Computed values

Q: What does r²SCAN+D3(BJ) give for Mo<sub>2</sub>Se<sub>3</sub>Te in Imm2?
A: The m<sub>e</sub>* is 0.70 mₑ.

Task: estimate the r2SCAN result for NaCuS in P4/nmm (+3% equibiaxial strain in (001)).
Answer: m<sub>e</sub>* 0.17 mₑ

Q: What does r2SCAN give for cubic perovskite SrZrO<sub>3</sub> (under an applied pressure of 7.5 GPa)?
A: The m<sub>e</sub>* is 0.50 mₑ.

Task: estimate the PBE result for Be<sub>10</sub>ZnCdO<sub>12</sub> in P1 (+3% equibiaxial strain in (010)).
Answer: m<sub>e</sub>* 0.56 mₑ

Task: estimate the PBEsol result for SiC<sub>3</sub>O<sub>8</sub> in C2.
Answer: m<sub>e</sub>* 1.79 mₑ

Task: estimate the PBEsol result for Sn2GeSiO8 in P3m1.
Answer: m<sub>e</sub>* 0.37 mₑ

Task: estimate the LDA result for ZrGeO<sub>4</sub> in Cmmm.
Answer: m<sub>e</sub>* 0.37 mₑ

Task: estimate the PBE result for InAlPAs in Pmm2 (+2% uniaxial strain parallel to [100]).
Answer: m<sub>e</sub>* 0.11 mₑ

Task: estimate the RPBE result for Ge<sub>3</sub>Si<sub>3</sub>N<sub>8</sub> in R-3m (+1.5% (0001) biaxial strain, out-of-plane dimension fixed).
Answer: m<sub>e</sub>* 0.25 mₑ

Task: estimate the PBE result for Al4GaInN6 in Cm (biaxial ε∥ = -3%, (010) plane).
Answer: m<sub>e</sub>* 0.26 mₑ

Q: What does PBE give for ZrHf3O8 in I-42d?
A: The m<sub>e</sub>* is 0.64 mₑ.

Task: estimate the PBEsol result for BaPbZr<sub>2</sub>O<sub>6</sub> in Pmm2 ([001] axis strained by +1%, remaining dimensions unchanged).
Answer: m<sub>e</sub>* 0.61 mₑ